crystal & system & method & remark & threshold defect concentration (lowering the lattice thermal conductivity at 300 K by 10%) [cm⁻³] & threshold defect concentration (lowering the lattice thermal conductivity at 300 K by 50%) [cm⁻³] \\
\hline
beta-CSi & Pt in an interstitial position, defects of charge +2, ignoring scattering from mobile carriers & PBEsol (partly with r2SCAN force constants) + T-matrix and Boltzmann transport & the same calculation in r2SCAN missed its lab check on dopants that give free carriers; the defect's scattering is probably a little low; may not be converged in the phonon mesh; from a small supercell, whose images affect the defect strongly & 1.5e+18 & 2.3e+19 \\